Mn substitution at W paired with a neighbouring H adatom, free-standing 2D 2H-WS$_{2}$ | rev-vdW-DF2 (remark: not checked against measurements) | binding energy (positive if they attract) (between neutral defects): 1.17 eV
Al$_{5}$Mo in R$\bar{3}$c, complex of one Al atom on an Mo site and one Mo vacancy | r2SCAN (remark: not checked against measurements; uses lower magnetic states in which it wasn't relaxed) | binding energy (positive if they attract) (Mo vacancy and Al on Mo's site): 0.09 eV
O on S's site beside O on S's site in the same plane in free-standing monolayer 2H-MoS2 | rev-vdW-DF2 (remark: not checked against measurements) | binding energy (positive if they attract) (between neutral defects): -0.02 eV
a vacancy of Se beside a vacancy of Se across the layer in free-standing monolayer GeSe (puckered) | HSE06 (remark: the same atoms are lower as another defect; not checked against measurements) | binding energy (positive if they attract) (between neutral defects): 0.53 eV